Computed values

* amorphous InGaZnO4 (cooled at 3 K/ps), O atom (bonded to 3 Ga; 3.04 Å from the defect) at an O vacancy holding one H (charge +1; as H on metal; the missing O was bonded to 3 In; nearest metals In at 1.9 Å, In at 2.2 Å, In at 2.3 Å, Ga at 2.9 Å and Ga at 3.5 Å): DFT (r2SCAN) (remark: such values missed their lab check; a learned potential made the glass) ¹⁷O quadrupolar coupling constant C_Q 5.32 MHz, electric field gradient asymmetry parameter 0.55
* SiO₂ glass, one triplet O2 molecule, at one cell's bottleneck, in a ring of 7 Si and 7 O atoms, centred 2.25 Å from the nearest atom of the undisturbed glass, closest contact O to O 2.52 Å: r2SCAN+rVV10 (remark: not checked against measurements; a learned potential made the glass; the search can miss sites where the gas takes an electron or reacts) percolation barrier for permeation through the glass, measured from the free gas 0.45 eV, diffusion barrier (highest point on the lowest-barrier path through the glass, relative to the lowest-energy site) 0.74 eV, ZPE correction to the activation energy of permeation 0.05 eV